1. S substituting for Al at the metastable form of the coincidence interface of Al3Sc(111) with N-terminated wurtzite AlN(000-1), optimal segregation site, A = 1.16 nm² per solute, coincidence lattice of 4:13 surface meshes, azimuthal rotation 13.9°, AlN strained by 3.2% and 3.2%: r2SCAN (remark: an idealized interface, with no sites tried inside the AlN; the clean interface may be only metastable) shortest S-Al distance from the solute 2.40 Å, shortest S-Sc distance from the solute 2.47 Å, shortest S-N distance from the solute 3.04 Å, Bader charge of the S solute -1.67 e, Voronoi volume of the S solute 17.8 Å³